| formula | system | method | remark | core-level Hf 4f7/2 binding energy (from the vacuum level of the adsorbate-free surface, calibrated to one measured line) [eV] |
|---|---|---|---|---|
| hydroxylated monoclinic HfO2(-111), with 2.3 terminal OH and 2.3 bridging OH per nm² | surface Hf atom (bonded to 6 O, and to N of the adsorbate; 1.7 Å below the adsorbate-free surface's top heavy atom) beside intact adsorbed NH, coverage 0.76 per nm² | r²SCAN ΔSCF on r²SCAN+rVV10 geometries | its lab check passed, but had no case like this; its calibration, in a metal, may not carry over; less sure for a transition metal in a compound | 21.23 |